Simulation summary

Q: What does r²SCAN give for CuZrHf (Cmcm)?
A: The minimum Zr–Cu interatomic distance is 2.84 Å and the minimum Hf–Cu interatomic distance is 2.85 Å.

Task: estimate the r²SCAN result for AcYF6 (P42/m).
Answer: minimum Y–F interatomic distance 2.19 Å and minimum Ac–F interatomic distance 2.40 Å